First-principles data

| Formula | System | Theory | Remark | ⁶⁷Zn quadrupole coupling constant (C_Q) [MHz] |
|---|---|---|---|---|
| amorphous Ga-Zn oxide (Ga:Zn = 1:5) | Zn atom (bonded to 3 O; to 4 O without the defect; 3.70 Å from the defect) at interstitial H (charge -1; as a hydroxyl; nearest metals Zn at 2.5 Å, Zn at 2.5 Å, Zn at 2.8 Å, Zn at 2.9 Å and Ga at 3.0 Å) | LAK on r2SCAN geometries | such values missed their lab check; a learned potential made the glass; metals trap two of the electrons, and in HSE06 such forms are almost never as stable as charge +1; includes a lasting rearrangement of the glass; the sign means little, as η is near 1 | 19.8 |